Computed values

Q: What does optB88-vdW//PBE0-D3(BJ) give for the gas-phase reaction TaBr4 → TaBr3 + Br (remark: not checked against measurements; a ground state's spin is unsure)?
A: The enthalpy change for the reaction at 298 K is 377.3 kJ/mol.